DFT results

1. adsorbed Ru(acac)2(CO)₂ → adsorbed Ru(acac)(CO)₂ + adsorbed acac on Ru(101̄5) pre-covered by CO at 5.9 nm⁻², 1.69 nm² cell, acac: acetylacetonate: harmonic transition-state theory on RPBE//rev-vdW-DF2 (remark: DFT didn't follow the whole path; may be too fast, as any rise to the separated fragments isn't counted; the reactant is unbound in this method, so this means little) 200 °C forward rate constant, log10(k/s⁻¹) 10.0, 300 °C forward rate constant, log10(k/s⁻¹) 10.9, 400 °C forward rate constant, log10(k/s⁻¹) 11.5
2. a-GaZnO (Ga:Zn = 5:1), Ga atom (bonded to 4 O at 1.83 to 1.94 Å), defect-free, quenched sample 7: LAK on r2SCAN geometries (remark: such values missed their lab check; a learned potential made the glass) ⁷¹Ga NMR quadrupolar coupling parameter C_Q -16.6 MHz
3. rutile GeO2 (P42/mnm), N on O's site next to Si on Ge's site, charge 0, spin 1/2, about C2v symmetry, nucleus: O with 1 Si at 1.80 Å and 2 Ge at 1.89 to 1.93 Å, 2.58 Å from the atom with the most spin, mean of 4 alike: r2SCAN on HSE06 geometries oxygen-17 quadrupole coupling constant (QCC) 7.24 MHz, net unpaired spin inside the atomic Voronoi polyhedron 0.018 electrons
4. ordered AlSb₀.₇₅As₀.₂₅ (P4̄3m), interstitial O, an ordered alloy: r2SCAN+rVV10 with HSE06 band edges (remark: not converged with the cell's size; a lower state may be missing; spin-orbit coupling matters here, and is left out; a charge may not be stable) transition level ε(0/−) measured from the VBM 0.55 eV, transition level ε(0/−) measured down from the CBM 0.87 eV, transition level ε(−/2−) measured from the VBM 0.62 eV, transition level ε(−/2−) measured down from the CBM 0.80 eV